formula & case & functional & remark & segregation energy from the same defect in bulk TiSi2 (negative if bound) [eV] \\
\hline
diffusion of the pair of substitutional Al and a vacancy on Ti sites along the (011) twin boundary in C54 TiSi2 & a shortest, c longest & GGA-PBEsol & not checked against measurements & -0.92 \\